Formula, System, Functional, Remark, Lowest of three vibrational eigenfrequencies with only the Cl atom free to move [cm⁻¹], "Cl vibrational frequency (second highest of three modes, frozen lattice) [cm⁻¹]", Highest of three vibrational eigenfrequencies with only the Cl atom free to move [cm⁻¹]
subsurface interstitial Cl under the Al-terminated Al3Ta(110) surface, "1.4 Cl atoms/nm², most stable site 2.15 to 5 Å deep", rev-vdW-DF2, "metastable, as a structure with a displaced host atom lies over 1 eV lower", 217, 293, 384